{"formula": "ZrNbCl6", "sg": "Fm-3m", "xc": "SevenNet-0 (machine-learned potential)", "volume [Å³ per atom]": 31}
{"formula": "Ga4P3As", "sg": "Cm", "xc": "DFT-PBE", "volume [Å³ per atom]": 22}